crystal, space group, method, remark, total magnetic moment per atom [μB/atom]
Al2DyLa5, P21/m, DFT (r2SCAN), 4f moments left out, 0.0
Ba(SeCN)2, C2/c, r²SCAN+rVV10, -, 0.0
WZnMgN3, Cc, DFT (r2SCAN), the magnetic order is undecided, 0.1
Re2Y2C3, C2/m, DFT (r2SCAN), -, 0.0
BaSrHfZrO6, F-43m, hybrid DFT (HSE06), -, 0.0
KZr3AsS4, Pmma, r²SCAN+rVV10, -, 0.0
KZnAs, P-6m2, DFT (r2SCAN), -, 0.0
Sc2ZnTe5, P3m1, DFT (PBEsol), -, 0.0
In5Cu2Li3O10, R-3m, DFT (r2SCAN), -, 0.0
RhBa2H4, I4/mmm, DFT (LDA), -, 0.0
RaSnS2, C2/m, r²SCAN+rVV10, -, 0.0
lead chloride, P-3m1, r²SCAN+rVV10, -, 0.0
SbSCl, Pm, r²SCAN+D4, -, 0.0
LiBaAs, P63/mmc, r²SCAN+rVV10, -, 0.0
InHgMg2, P4/mmm, DFT (r2SCAN), -, 0.0
Tc2SrP2, I4/mmm, DFT (r2SCAN), -, 0.2
manganese telluride, F-43m, r²SCAN+rVV10, -, 0.0
Ga2MgY2, P4/mbm, DFT (r2SCAN), -, 0.0
Ca2BeI6, Cm, r²SCAN+rVV10, -, 0.0
Pb5Sr3TeBr14, P21/m, HSE06+D3, -, 0.0
PbRh3CsS2, R-3m, DFT (PBEsol), -, 0.0
CuLi2As, P63/mmc, DFT (r2SCAN), -, 0.0
SnNH2F, P21/m, HSE06+D3, -, 0.0
LaCu5PO, P4/nmm, r²SCAN+rVV10, -, 0.0
LiCu2Sn, P63/mmc, r²SCAN+rVV10, -, 0.0
rutile-type zirconia, -, rev-vdW-DF2, -, 0.0
Br3Cl2F3, P1, r²SCAN+rVV10, -, 0.0
Zn2CaGe2, I4/mmm, DFT (PBEsol), -, 0.0
NiCa2N2, I4/mmm, r²SCAN+rVV10, -, 0.0
KHSe, R3m, r²SCAN+rVV10, -, 0.0
Ga2Th, I41/amd, DFT (r2SCAN), -, 0.0
Al3ZnLa, I4mm, DFT (r2SCAN), -, 0.0